At the DFT-PBE level, orthorhombic ZrSi2O6 [C222, no. 21] (+2% axial strain in the [100] direction) shows an a-axis lattice constant of 5.315 Å, a length of lattice vector b of 9.942 Å, a lattice constant c of 5.978 Å, a density of 2.559 g cm⁻³, an average distance from each atom to its closest neighbor of 1.670 Å and a d_min(O–first shell) of 1.633 Å.

At the DFT-PBE level, tetragonal MnMgSe2 [P-4m2, no. 115] shows a polycrystalline shear wave velocity of 1.978 km s⁻¹ and an elastic Debye temperature θ_D of 224.3 K.

At the rev-vdW-DF2 level, WO2 [P63/mmc] shows a polycrystalline shear modulus in the Voigt-Reuss-Hill approximation of 68.83 GPa, a VRH Young's modulus of 175.5 GPa, an elastic constant C11 of 544.0 GPa, an elastic constant C12 of 178.5 GPa and an elastic constant C13 of 18.19 GPa.

At the revPBE level, orthorhombic ordered Sn0.5Ge0.5S0.5Se0.5 [Pmc2_1, no. 26] (remark: doubtful: it includes the strain energy of another functional's geometry) shows a formation energy from the elements of -0.26 eV per atom.

According to PBEsol+D3(BJ), monoclinic SnCuInAg [Pm, no. 6] has a DOS near E_F (about ±0.2 eV) of 0.366 states/eV per atom.

At the DFT-PBEsol level, monoclinic Ni6PtCoSi8 [Pm, no. 6] shows a mean atomic volume of 12.2 Å³/atom.

According to DFT (LDA), trigonal GeSiCSn [P3m1, no. 156] (-1.6% axial strain in the [11-20] direction) has a DOS near E_F (about ±0.2 eV) of 0.049 states/eV per atom, a strain energy per atom of 2.857 meV atom⁻¹ and a σ (uniaxial, tension positive) of -3.146 GPa.

According to PET-MAD-S 1.6 (machine-learned potential), orthorhombic MoTi [Imma, no. 74] has a mean atomic volume of 16.3 Å³/atom.